Simulation summary

1. gas-phase reaction Si(CH2SiMe3)Cl3 → SiCl3 + CH2SiMe3: PBE0-D3(BJ) Si-C distance to the leaving ligand in the reactant 1.830 Å, total Wiberg-Mayer bond order to the leaving ligand 0.89, relaxed force constant of the bond that breaks 312 N/m, Bader charge on the leaving ligand in the reactant -0.63 e, electronic dissociation energy to unrelaxed fragments 438 kJ/mol
2. gaseous SnBr4, name: tin tetrabromide: B2GP-PLYP-D3(BJ)//ωB97X-D3(BJ) (remark: not checked against measurements) vertical ionization energy 10.98 eV, adiabatic ionization energy 10.23 eV, vertical electron affinity 1.64 eV, adiabatic electron affinity 2.59 eV, anion vertical detachment energy 3.46 eV
3. transition state of the gas-phase ligand exchange SiHCl3 + Al(N(CH3)2)3 → SiHCl2N(CH3)2 + Al(N(CH3)2)2Cl, on the singlet surface: ωB97X-D3(BJ) magnitude of the imaginary frequency 77 cm-1, total Hirshfeld charge on the first reactant's atoms 0.12 e
4. amorphous Ga-Zn-O with Ga:Zn = 1:1, Ga atom (bonded to 4 O; 3.02 Å from the defect) at interstitial H (charge -1; as a hydroxyl; nearest metals Ga at 2.5 Å, Ga at 2.5 Å, Zn at 2.5 Å, Zn at 2.6 Å and Zn at 2.8 Å): r2SCAN meta-GGA (remark: such values missed their lab check; a learned potential made the glass; metals trap two of the electrons, and in HSE06 such forms are almost never as stable as charge +1) quadrupole coupling C_Q of ⁷¹Ga -7.3 MHz, field-gradient asymmetry η 0.83
5. Rh(C2H5)F3* → RhF3* + C2H5* on Al/Rh-terminated RhAl(110): harmonic transition-state theory on r2SCAN+rVV10//rev-vdW-DF2 (remark: the same calculation in rev-vdW-DF2 missed its lab check on barriers) log10 of the forward rate constant in s⁻¹ (200 °C) -0.1, log10 of the forward rate constant in s⁻¹ (300 °C) 2.5, log10 of the forward rate constant in s⁻¹ (400 °C) 4.1, log10 of the backward rate constant in s⁻¹ (300 °C, per site at unit coverages) 13.1
6. the reaction CHCC* + O* → CCC* + OH* on Mo(111): optB88-vdW//rev-vdW-DF2 (remark: the same calculation in rev-vdW-DF2 missed its lab check) activation barrier from the separately adsorbed reactants 1.59 eV
7. missing Ga atom at the 180° domain boundary on (21-30) in wurtzite-phase GaN, IDB* domain wall, kink-to-kink distance 2½ cells, step carried by the kinks already present, charge state q = -3, planar defect density of 1 per 87 Å² of wall: PBEsol on r2SCAN+rVV10 geometries (remark: not checked against measurements; uncorrected for its images' field, which can attract the wall) binding energy to the wall (positive if they attract) 0.584 eV, size of its energy difference between the two domains 0.000 eV
8. gas-phase reaction MoF6 + Si(CH3)(OSiH3)3 → Mo(CH3)F5 + SiF(OSiH3)3, second reactant: a molecular model of a methyl; surface modeled: a low-k organosilicate: ωB97M-V//ωB97X-D3(BJ) (remark: not checked against measurements) activation enthalpy at 298 K (from separated reactants, singlet path) 189.5 kJ/mol
9. rhombohedral aluminum fluoride, Na_i: DD-RSH-CAM (remark: a lower state may be missing; this method missed its lab check on levels) emission width at 300 K (hole capture at charge 0) 1.22 eV
10. hydroxylated monoclinic ZrO2(-111), with 4.5 bridging OH per nm², C atom (in C4H9S; bonded to 2 H and 2 C; one of 2 alike) of reacted BuSH (split into C4H9S (on Zr) and H (on O)), coverage 0.75 per nm²: HSE06 ΔSCF on r2SCAN+rVV10 geometries (remark: not checked against measurements; other products may be lower) core-level C 1s binding-energy shift (relative to C bonded to 2 H and 2 C in gaseous BuSH, 1.52 and 1.53 Å from its heavy neighbours) -1.50 eV
11. an isolated pair of neutral Ca and W atoms, lowest electronic state found, head-on collision, by centre-of-mass energy: scalar-relativistic ωB97M-V (remark: not checked against measurements; lacks spin-orbit coupling, which matters here) distance of closest approach (at 1 eV) 2.190 Å, distance of closest approach (at 3 eV) 1.888 Å, distance of closest approach (at 10 eV) 1.596 Å, distance of closest approach (at 30 eV) 1.356 Å, distance of closest approach (at 100 eV) 1.077 Å
12. missing oxygen atom in amorphous In-Ga oxide with an In-to-Ga atomic ratio of 1:2, simulation cell of 180 atoms, sample ID 5, Fermi level at the conduction band bottom, energies vs. ½O2: HSE06 (relaxed in HSE06) (remark: a learned potential made the glass; not checked against measurements) lowest formation energy plus long-range migration barrier (charge +2) 3.63 eV
13. amorphous MoO3 slab with a surface OH density of 4.1 per nm², modeling the native oxide on molybdenum, reaction O-H* + MoO2Cl2 → O-MoO2Cl* + HCl at a full inhibitor layer of 3-hexyne (bound by hexyne + H* → C6H11*; 2.7 per nm²), in-plane cell area 1.46 nm², pressure of the gas 10 Pa: transition-state theory on r2SCAN+rVV10 (remark: not checked against measurements; from a constrained structure, not a true saddle; one patch of a glass that a learned potential made; the products lie above the transition state; with estimated vibrations) Arrhenius activation energy of the reaction from the adsorbed state (400 °C) 0.86 eV, log10 of the prefactor of the reaction from the adsorbed state in s⁻¹ (400 °C) 13.2, log10 of the rate constant of the reaction from the adsorbed state in s⁻¹ (400 °C) 6.8, log10 of the reaction probability per collision (400 °C) -6.3
14. clean (100) face of germanium with p(2×2)-ordered buckled dimers, band of the Hf-Cl stretch of Cl bonded to Hf (2 modes per cell) at the reacting site after the step HfCl4 → HfCl3* + Cl*, A_cell = 1.3 nm²: DFT (PBEsol) (remark: the product may have lower forms) harmonic wavenumber (intensity-weighted mean) 381 cm-1
15. P segregated to the Rh(111)/Ru(0001) coherent interface, one impurity atom per 0.75 nm², near-coincidence match of 1:1 surface cells, in-plane rotation 0°, misfit accommodated by straining the ruthenium -0.6% and -0.6%: RPBE (remark: the same calculation in r2SCAN missed its lab check; an idealized interface, with no sites tried inside the Ru; the conductor would break within itself first) Rice-Wang change in the work of separation per solute atom (negative if embrittling) (solute on the Ru fracture surface) -1.73 eV
16. amorphous In-Zn-O with In:Zn = 1:3, Zn atom (with a share of the trapped electrons; neighbours O at 1.98, 1.99 and 2.06 Å; nearest metal Zn at 2.51 Å; 1.91 Å from the defect) at an O vacancy (charge 0; the missing O was bonded to 4 Zn; nearest metals Zn at 1.5 Å, Zn at 1.9 Å, Zn at 2.2 Å, Zn at 2.3 Å and Zn at 3.3 Å): r2SCAN meta-GGA (remark: a learned potential made the glass; includes a lasting rearrangement of the glass) gain of s electrons in the atom's sphere (relative to the same atom without the defect) 0.08